DFT results

1. orthorhombic Pa(PO4)F2 (No. 59): r2SCAN+rVV10 nearest neighbours (P–O) 1.53 Å, nearest neighbours (Pa–F) 2.04 Å
2. rhombohedral NiTi3S6 (No. 148): DFT-r2SCAN nearest neighbours (Ni–S) 2.40 Å, nearest neighbours (Ti–S) 2.41 Å
3. Sr3Ir (Cmcm): r2SCAN+rVV10 nearest neighbours (Sr–Ir) 3.00 Å
4. orthorhombic perovskite strontium hafnate (No. 62): DFT-r2SCAN nearest neighbours (Hf–O) 2.08 Å, nearest neighbours (Sr–O) 2.53 Å
5. tetragonal Sr2CoO2Br2 (No. 139): r2SCAN+U+rVV10 nearest neighbours (Co–O) 2.04 Å, nearest neighbours (Sr–O) 2.60 Å, nearest neighbours (Co–Br) 2.90 Å
6. chalcopyrite zinc germanium arsenide (No. 122): DFT-r2SCAN nearest neighbours (Ge–As) 2.44 Å, nearest neighbours (Zn–As) 2.45 Å
7. Cu2ZrS3 (P21/m): r2SCAN+rVV10 nearest neighbours (Cu–S) 2.32 Å, nearest neighbours (Zr–S) 2.39 Å
8. tetragonal Hg4TeSeS2 (No. 121): r2SCAN+rVV10 nearest neighbours (Hg–S) 2.58 Å, nearest neighbours (Hg–Se) 2.66 Å, nearest neighbours (Hg–Te) 2.79 Å
9. cubic ZnCr2O4 (zinc chromite) (No. 227): r2SCAN+U nearest neighbours (Zn–O) 1.96 Å, nearest neighbours (Cr–O) 1.99 Å
10. orthorhombic W2C (ditungsten carbide) (No. 58): DFT-r2SCAN nearest neighbours (W–C) 2.11 Å
11. orthorhombic ZnGeO3 (zinc metagermanate) (No. 62): DFT-r2SCAN nearest neighbours (Ge–O) 1.87 Å, nearest neighbours (Zn–O) 2.01 Å
12. rhombohedral CaBiO3 (No. 146): DFT-r2SCAN nearest neighbours (Bi–O) 2.08 Å, nearest neighbours (Ca–O) 2.30 Å
13. orthorhombic zinc silicon nitride (No. 33): DFT-r2SCAN nearest neighbours (Si–N) 1.74 Å, nearest neighbours (Zn–N) 2.03 Å
14. tetragonal BaSe3 (barium triselenide) (No. 113): r2SCAN+rVV10 nearest neighbours (Se–Se) 2.38 Å, nearest neighbours (Ba–Se) 3.35 Å
15. orthorhombic YbBi2 (No. 63): r2SCAN+rVV10 nearest neighbours (Bi–Bi) 3.20 Å, nearest neighbours (Yb–Bi) 3.28 Å
16. tetragonal TbNi2B2C (No. 139): DFT-r2SCAN nearest neighbours (B–C) 1.49 Å, nearest neighbours (Ni–B) 2.08 Å, nearest neighbours (Tb–C) 2.50 Å
17. YCuO3 (Pbcm): DFT-r2SCAN nearest neighbours (Cu–O) 1.80 Å, nearest neighbours (Y–O) 2.30 Å
18. orthorhombic PuSBr (No. 59): r2SCAN+rVV10 nearest neighbours (Pu–S) 2.79 Å, nearest neighbours (Pu–Br) 2.89 Å
19. orthorhombic Ba2RhPdIn6 (No. 71): DFT-r2SCAN nearest neighbours (Rh–In) 2.57 Å, nearest neighbours (Pd–In) 2.59 Å, nearest neighbours (Ba–In) 3.68 Å
20. monoclinic Ba2Ni3O8 (No. 12): r2SCAN+U nearest neighbours (Ni–O) 1.86 Å, nearest neighbours (Ba–O) 2.47 Å
21. orthorhombic Ba5P4 (No. 64): r2SCAN+rVV10 nearest neighbours (P–P) 2.30 Å, nearest neighbours (Ba–P) 3.20 Å
22. monoclinic V2Se3 (No. 11): DFT-r2SCAN nearest neighbours (V–Se) 2.39 Å
23. Sr2FePtO6 (P21/c): r2SCAN+U nearest neighbours (Pt–O) 1.98 Å, nearest neighbours (Fe–O) 1.99 Å, nearest neighbours (Sr–O) 2.54 Å
24. cubic TiTa3C4 (No. 221): DFT-r2SCAN nearest neighbours (Ta–C) 2.22 Å, nearest neighbours (Ti–C) 2.22 Å
25. 2H-cuprous chromite: r2SCAN+U nearest neighbours (Cu–O) 1.84 Å, nearest neighbours (Cr–O) 1.99 Å
26. huangite CaAl6(SO4)4(OH)12: r2SCAN+rVV10 nearest neighbours (H–O) 0.97 Å, nearest neighbours (S–O) 1.46 Å, nearest neighbours (Al–O) 1.85 Å, nearest neighbours (Ca–O) 2.58 Å
27. tetragonal Pd3As (No. 82): DFT-r2SCAN nearest neighbours (Pd–As) 2.47 Å
28. monoclinic Pa2N3Cl (No. 12): r2SCAN+rVV10 nearest neighbours (Pa–N) 2.18 Å, nearest neighbours (Pa–Cl) 2.92 Å
29. monoclinic SbAs3Te6 (No. 11): r2SCAN+rVV10 nearest neighbours (As–Te) 2.62 Å, nearest neighbours (Sb–Te) 2.89 Å
30. rhombohedral Ba2MgPd2 (No. 166): r2SCAN+rVV10 nearest neighbours (Mg–Pd) 2.69 Å, nearest neighbours (Ba–Pd) 3.26 Å
31. monoclinic gadolinium niobate: DFT-r2SCAN nearest neighbours (Nb–O) 1.85 Å, nearest neighbours (Gd–O) 2.35 Å
32. tetragonal VMnAs (No. 129): DFT-r2SCAN nearest neighbours (Mn–As) 2.52 Å, nearest neighbours (V–As) 2.55 Å